Computed values

Zr10Pb3Sn3 (space group P-62m) / r²SCAN / magnetic moment per atom 0.00 μB per atom
Hg2Cd2ZnTe5 (space group #119) / r2SCAN+rVV10 / shear modulus 15 GPa / modulus of elasticity 40 GPa
U2N2Te (space group #139) / r²SCAN / formation energy -1.67 eV per atom
Pb3CrO6 (space group #36) / Meep, on r2SCAN+U with the gap of HSE06 / wire-grid polarizer extinction ratio at 248 nm 17.3 dB / wire-grid transmittance T at λ = 248 nm 56 %
Hf2PSe2 (space group #166) / r²SCAN / volume 22.6 Å³ per atom
PrTi2Ir2 (space group #139) / r²SCAN / formation energy -0.87 eV per atom
Ca3Ge2P4 (space group #14) / DD-r2SCANH with spin-orbit coupling / offset of the lowest direct gap above the band gap computed with DD-r²SCANH 0.08 eV
MgZrO3 (space group R3c), temperature: 300 / HSE06 / lattice thermal conductivity along the most conductive direction at room temperature from the Boltzmann transport equation with HSE06 11.12 W/m-K / average lattice thermal conductivity without isotope scattering at room temperature from the Boltzmann transport equation using HSE06 10.44 W/m-K / 4ph share of the total scattering rate of heat-carrying phonons at room temperature (HSE06 phonon BTE) 3.7 % / κ-weighted median phonon MFP (HSE06, BTE, 300 K) 47.2 nm / BTE-calculated a-axis lattice thermal conductivity κL at room temperature at the HSE06 level 9.89 W/m-K / κ_lat along the b axis at room temperature from the phonon Boltzmann equation in HSE06 9.89 W/m-K